First-principles data

Q: What does scalar-relativistic r2SCAN give for an isolated pair of neutral Na and Mn atoms (lowest electronic state found, positive if the Mn end is positive)?
A: The dipole at 1 Å internuclear separation is -2.08 D, the dipole at 1.1 Å internuclear separation is -2.61 D, the dipole at 1.2 Å internuclear separation is -3.18 D, the dipole at 1.3 Å internuclear separation is -3.33 D, the dipole at 1.4 Å internuclear separation is -2.99 D and the dipole at 1.5 Å internuclear separation is -2.66 D.

Q: What does scalar-relativistic r2SCAN give for an isolated pair of neutral Ni and Se atoms (lowest electronic state found, positive if the Se end is positive)?
A: The dipole at 2 Å internuclear separation is -3.42 D.

Q: What does ωB97M-V without VV10//ωB97X-D3(BJ) give for gaseous Au(PMe3) (name: (trimethylphosphine)gold)?
A: The μ_tot is 5.81 D.

Task: estimate the PBE0-D3(BJ) result for gaseous AlMe2Et.
Answer: molecular dipole 0.10 D, HOMO energy level -7.08 eV, calculated HOMO-LUMO energy gap 6.63 eV, zero-point energy (ZPE) 353.7 kJ mol⁻¹, S°(298 K) 405 J/(mol K) and harmonic IR peak position of the most intense band 748 cm⁻¹